{"compound": "orthorhombic ZrTaIr₂Si₂", "space_group": "Pmn2₁", "method": "PBEsol", "formation energy per atom [eV/atom]": -1.01}
{"compound": "rhombohedral ordered AlP₀.₅As₀.₅", "space_group": "R3m", "method": "r²SCAN", "remark": "doubtful: it includes the strain energy of another functional's geometry", "formation energy per atom [eV/atom]": -0.68}
{"compound": "rhombohedral InBP₂", "space_group": "R3m", "method": "LDA", "remark": "doubtful: it includes the strain energy of another functional's geometry", "formation energy per atom [eV/atom]": 0.15}
{"compound": "α′-Ga₂S₃", "space_group": "Cc", "observed": "formation enthalpy = -516.3 kJ/mol (298 K)", "method": "PBE", "formation energy per atom [eV/atom]": -0.67}
{"compound": "MgHg3Zn4S8", "space_group": "R3m", "method": "PET-OMAD-S (machine-learned potential)", "formation energy per atom [eV/atom]": -0.63}
{"compound": "orthorhombic IrPtGeSi", "space_group": "Pmn2₁", "method": "LDA", "remark": "doubtful: it includes the strain energy of another functional's geometry", "formation energy per atom [eV/atom]": -0.57}
{"compound": "ZrTe2O8", "space_group": "P-3m1", "method": "LDA", "remark": "doubtful: it includes the strain energy of another functional's geometry", "formation energy per atom [eV/atom]": -1.56}
{"compound": "Ti2InC", "space_group": "P63/mmc", "method": "r²SCAN", "remark": "doubtful: it includes the strain energy of another functional's geometry", "formation energy per atom [eV/atom]": -0.83}
{"compound": "triclinic SnSiGeO₆", "space_group": "P1", "method": "PBE", "formation energy per atom [eV/atom]": -1.88}
{"compound": "rhombohedral Lu₃ScGa₂Al₂O₁₂", "space_group": "R3", "method": "PBEsol", "remark": "doubtful: it includes the strain energy of another functional's geometry", "formation energy per atom [eV/atom]": -3.11}
{"compound": "rhombohedral ScAlO₃", "space_group": "R3c", "method": "LAK", "remark": "doubtful: it includes the strain energy of another functional's geometry", "formation energy per atom [eV/atom]": -3.56}
{"compound": "monoclinic CaCdI₄", "space_group": "P2/m", "system": "freestanding sheet, 1-layer", "method": "PBE+D3(BJ)", "formation energy per atom [eV/atom]": -1.33}